First-principles data

Compound	Case	Theory	Remark	Result
monoclinic HfO2, space group P21/c, with Ti substituted on 6.25% of the cation sublattice	in-plane cell vectors of the polar phase's (111) plane scaled by -1% biaxial strain, own orientation of lowest energy, one special quasi-random Hf30Ti2O64 cell	r2SCAN+rVV10	the monoclinic phase is strongly distorted	average dynamical charge of Ti, Born (transverse) 5.23 e; average dynamical charge of Hf, Born (transverse) 5.21 e; average dynamical charge of O, Born (transverse) -2.60 e
titanium-doped HfO2 in the polar Pca2_1 phase, Ti on 6.25% of cation sites	fully relaxed, single Hf30Ti2O64 SQS	r2SCAN+rVV10	-	average dynamical charge of Ti, Born (transverse) 5.18 e; average dynamical charge of Hf, Born (transverse) 5.23 e; average dynamical charge of O, Born (transverse) -2.61 e
monoclinic Hf0.5Zr0.5O2, space group P21/c, with Ti substituted on 6.25% of the cation sublattice	in-plane cell vectors of the polar phase's (001) plane scaled by +2% biaxial strain, own orientation of lowest energy, one special quasi-random Hf15Zr15Ti2O64 cell	r2SCAN+rVV10	-	average dynamical charge of Ti, Born (transverse) 5.14 e; average dynamical charge of Hf, Born (transverse) 5.20 e; average dynamical charge of Zr, Born (transverse) 5.28 e; average dynamical charge of O, Born (transverse) -2.62 e
monoclinic ZrO2, space group P21/c, with Ti substituted on 12.5% of the cation sublattice	in-plane cell vectors of the polar phase's (001) plane scaled by -2% biaxial strain, own orientation of lowest energy, one special quasi-random Zr28Ti4O64 cell	r2SCAN+rVV10	-	average dynamical charge of Ti, Born (transverse) 5.24 e; average dynamical charge of Zr, Born (transverse) 5.36 e; average dynamical charge of O, Born (transverse) -2.67 e
titanium-doped ZrO2 in the polar Pca2_1 phase, Ti on 18.8% of cation sites	fully relaxed, single Zr26Ti6O64 SQS	r2SCAN+rVV10	-	average dynamical charge of Ti, Born (transverse) 5.34 e; average dynamical charge of Zr, Born (transverse) 5.44 e; average dynamical charge of O, Born (transverse) -2.71 e
titanium-doped ZrO2 in the polar Pca2_1 phase, Ti on 6.25% of cation sites	(001) film, equibiaxial strain +3%, one SQS realization, cell contents Zr30Ti2O64	r2SCAN+rVV10	-	average dynamical charge of Ti, Born (transverse) 5.32 e; average dynamical charge of Zr, Born (transverse) 5.40 e; average dynamical charge of O, Born (transverse) -2.70 e
titanium-doped ZrO2 in the polar Pca2_1 phase, Ti on 25% of cation sites	fully relaxed, single Zr24Ti8O64 SQS	r2SCAN+rVV10	-	average dynamical charge of Ti, Born (transverse) 5.44 e; average dynamical charge of Zr, Born (transverse) 5.47 e; average dynamical charge of O, Born (transverse) -2.73 e
Ti-doped t-Hf0.5Zr0.5O2 (P42/nmc, 6.25% Ti on cation sites)	fully relaxed, single Hf15Zr15Ti2O64 SQS	r2SCAN+rVV10	the cell is held, and may deform if free	average dynamical charge of Ti, Born (transverse) 5.10 e; average dynamical charge of Hf, Born (transverse) 5.33 e; average dynamical charge of Zr, Born (transverse) 5.40 e; average dynamical charge of O, Born (transverse) -2.68 e
wurtzite Al0.67Sc0.33N with Ca on 2.08% of the cation sites and Ti on 2.08% of the cation sites	stress-free, one quasi-random Al30Sc16TiCaN48 cell	r2SCAN+rVV10	-	mean BEC of Ti perpendicular to c 3.45 e; mean transverse (Born) effective charge Z*_T of Ti for displacement and polarization along c 4.15 e; mean BEC of N perpendicular to c -2.77 e; mean transverse (Born) effective charge Z*_T of N for displacement and polarization along c -2.95 e
tetragonal (P42/nmc) Hf0.5Zr0.5O2 with Ti on 12.5% of the cation sites	clamped to the polar phase's (001) plane at 0% biaxial strain, in its own lowest orientation, one quasi-random Hf14Zr14Ti4O64 cell	r2SCAN+rVV10	the tetragonal cell is distorted, and is tetragonal only on average	average dynamical charge of Ti, Born (transverse) 5.24 e; average dynamical charge of Hf, Born (transverse) 5.33 e; average dynamical charge of Zr, Born (transverse) 5.39 e; average dynamical charge of O, Born (transverse) -2.67 e
titanium-doped HfO2 in the polar Pca2_1 phase, Ti on 9.38% of cation sites	fully relaxed, single Hf29Ti3O64 SQS	r2SCAN+rVV10	-	average dynamical charge of Ti, Born (transverse) 5.23 e; average dynamical charge of Hf, Born (transverse) 5.24 e; average dynamical charge of O, Born (transverse) -2.62 e
titanium-doped HfO2 in the polar Pca2_1 phase, Ti on 25% of cation sites	fully relaxed, single Hf24Ti8O64 SQS	r2SCAN+rVV10	-	average dynamical charge of Ti, Born (transverse) 5.27 e; average dynamical charge of Hf, Born (transverse) 5.31 e; average dynamical charge of O, Born (transverse) -2.65 e
Mg-Ti co-doped wurtzite Al0.67Sc0.33N with 2.08% Mg and 2.08% Ti on the cation sites	fully relaxed, single Al30Sc16TiMgN48 SQS	r2SCAN+rVV10	-	mean BEC of Ti perpendicular to c 3.47 e; mean transverse (Born) effective charge Z*_T of Ti for displacement and polarization along c 4.17 e; mean BEC of N perpendicular to c -2.77 e; mean transverse (Born) effective charge Z*_T of N for displacement and polarization along c -2.95 e
titanium-doped HfO2 in the polar Pca2_1 phase, Ti on 3.12% of cation sites	fully relaxed, single Hf31TiO64 SQS	r2SCAN+rVV10	-	average dynamical charge of Ti, Born (transverse) 5.16 e; average dynamical charge of Hf, Born (transverse) 5.22 e; average dynamical charge of O, Born (transverse) -2.61 e
tetragonal (P42/nmc) Hf0.5Zr0.5O2 with Ti on 3.12% of the cation sites	stress-free, one quasi-random Zr16Hf15TiO64 cell	r2SCAN+rVV10	-	average dynamical charge of Ti, Born (transverse) 4.98 e; average dynamical charge of Hf, Born (transverse) 5.33 e; average dynamical charge of Zr, Born (transverse) 5.41 e; average dynamical charge of O, Born (transverse) -2.68 e